ZrGeSi4N8 [C2/m] by PBEsol -> static dielectric constant ε0 30.5